Ta3TiC4 (P4/mmm, No. 123) by DFT (r2SCAN) -> theoretical band gap 0.00 eV
SrGaGeH (P3m1, No. 156) by HSE06@PBE -> theoretical band gap 1.01 eV